Calculated properties

## BaC2F2O6Pb2 [R-3m], sheet, 3 ML
BEEF-vdW results
ionization energy: 5.47 eV

## AsBaTl [P3m1], (11-20) surface, thickness t = 9.2 Å
HISS+SOC results
ionization energy: 3.68 eV

## Bi2SeO6 [Ccce], (110) surface, 10.7 Å film
r2SCAN+D3(BJ)-ATM results
ionization energy: 6.82 eV

## BeTe3Zn2, (100) film, ~8 Å slab cut parallel to {110} of the cubic parent structure, with Se occupying the outermost Te sites
PBEsol+D3 results
ionization energy: 5.46 eV

## FrGaS2 [C2/c], (001) surface, thickness t = 8.2 Å
PBEsol results
ionization energy: 5.32 eV

## In2S4Te [I4/m], (100) surface, thickness t = 7.3 Å
HLE17 results
ionization energy: 7.35 eV

## beta-CN2Sr, (10-10) surface, thickness t = 6.8 Å
PBEsol results
ionization energy: 5.04 eV

## ordered Mg0.2Cd0.8O [I4/m], (001) surface, thickness t = 9.2 Å
HSE12 results
ionization energy: 5.72 eV

## Bi2PbS4 [R-3m], sheet, 1 layer thick
r2SCAN+rVV10 results
ionization energy: 6.58 eV

## Al2S3, sheet
LDA results
ionization energy: 7.05 eV

## ordered AgCl0.5Br0.5 [Fmm2], (110) surface, thickness t = 8.1 Å
PBEsol results
ionization energy: 5.89 eV

## As2Ga2In3Sb3 [I-4m2], (100) surface, thickness t = 4.4 Å
r2SCAN+rVV10 results
ionization energy: 4.79 eV

## HfSnPtSe6, sheet
HSEsol results
ionization energy: 6.31 eV

## ordered GaSe0.5S0.5 [R3m], sheet, 1 layer thick
HSE06@PBE results
remark: doubtful
ionization energy: 6.37 eV

## In4S2Se3Te, neutral selenium vacancy (site 2 of 3) in a sheet, periodic cell with 20 atoms
PBEsol+D3 results
remark: doubtful
ionization energy: 5.87 eV

## ordered GaAs0.6Sb0.4 [I-4m2], (100) surface, thickness t = 6.2 Å
r2SCAN results
ionization energy: 4.88 eV

## Po [R-3m], (10-10) surface, thickness t = 8.2 Å
r2SCAN results
ionization energy: 4.55 eV

## SrVZnF6 [P312], (11-20) surface, 10.8 Å film
vdW-DF-cx results
ionization energy: 3.03 eV

## Br6Fr2Pd [Fm-3m], (111) surface, thickness t = 12.4 Å
BEEF-vdW results
ionization energy: 6.28 eV

## CsLaTe2 [R-3m], (11-20) surface, thickness t = 11.7 Å
GAM results
ionization energy: 3.99 eV

## Cs2TeCl4Br2 [I4/mmm], (100) surface, 3.8 Å film
r2SCAN+D4 results
ionization energy: 6.49 eV

## Al2Te3 [Cc], (010) surface, thickness t = 6.3 Å
r2SCAN results
ionization energy: 5.45 eV

## MgNd2TiO6 [P21/c], (010) surface, 8.4 Å film
PBEsol results
ionization energy: 4.32 eV

## GeTe2 [I-42d], (110) surface, thickness t = 20.5 Å
SCAN+rVV10 results
ionization energy: 5.01 eV

## BiGaSnTe [R3m], sheet, 1 layer thick
r2SCAN results
remark: doubtful
ionization energy: 4.22 eV

## Se4Ti5 [I4/m], (001) surface, thickness t = 3.4 Å
BEEF-vdW results
ionization energy: 4.01 eV

## Al3GaInSb5 [Imm2], (010) surface, thickness t = 4.4 Å
r2SCAN results
ionization energy: 5.13 eV

## HfMn2O8W [Cmmm], (010) surface, thickness t = 10.5 Å
HSE06 results
remark: not the ground state
ionization energy: 7.61 eV

## BiO4Ta [Cm], (010) surface, thickness t = 7.9 Å
HSE06 results
ionization energy: 7.29 eV

## CrLa2O6Zn [R-3], (11-20) surface, thickness t = 5.5 Å
r2SCAN results
ionization energy: 4.60 eV

## As4GaIn4N [I-4], (100) surface, thickness t = 9.1 Å
PBEsol results
ionization energy: 5.00 eV

## InLaOSe2 [P4/nmm], (100) surface, thickness t = 6.1 Å
PBEsol results
ionization energy: 4.17 eV